{"formula": "Y2Cu2O5", "sg": "Pnma, #62", "xc": "r2SCAN+U with independent particles and r2SCAN+U's gap, where absorption reaches 1 per μm", "remark": "by direct transitions alone, 0.12 eV above the indirect gap", "absorption onset (α = 1 μm⁻¹) [eV]": 1.36}
{"formula": "K2US4", "sg": "I4/mmm, #139", "xc": "r2SCAN with independent particles and HSE06's gap, where absorption reaches 1 per μm", "absorption onset (α = 1 μm⁻¹) [eV]": 1.45}
{"formula": "Ga6Se5S4", "sg": "Pmmn, #59", "xc": "r2SCAN with independent particles and HSE06's gap, where absorption reaches 1 per μm", "remark": "by direct transitions alone, 0.49 eV above the indirect gap", "absorption onset (α = 1 μm⁻¹) [eV]": 2.31}
{"formula": "TaBO4", "sg": "I41/a, #88", "case": "gap: HSE06, wavelength: 400, thickness: 500", "xc": "r2SCAN with independent particles and HSE06's gap, where absorption reaches 1 per μm", "remark": "by direct transitions alone, 0.17 eV above the indirect gap", "absorption onset (α = 1 μm⁻¹) [eV]": 4.92}